Calculations on KSnSb [R3m] with r2SCAN+rVV10 yield an electron density-of-states effective mass of 1.05 m₀, an effective electron mass m_n* in the direction of lowest mass of 0.23 m₀, a maximum directional electron effective mass of 0.57 m₀, an energy separation to the next conduction band at the CBM of 1.43 eV, a m*_DOS,h of 0.91 m₀ and a hole effective mass in the lightest direction of 0.14 m₀.

Calculations on BiInSe2S [R3m] with HSE06+D3 yield a mean atomic volume of 25 Å3/atom.

Calculations on RbB2F7 [P-1] with r2SCAN+rVV10 yield a mass density of 3.02 g/cc, an energy relative to competing phases of 2 meV atom⁻¹ and a crystal binding energy relative to isolated atoms of 5.14 eV per atom.

With r2SCAN, we obtain for YHgPb [P-62m] a mass density of 10.25 g/cc, a crystal binding energy relative to isolated atoms of 2.86 eV per atom and a DOS at E_F of 0.568 per eV per atom.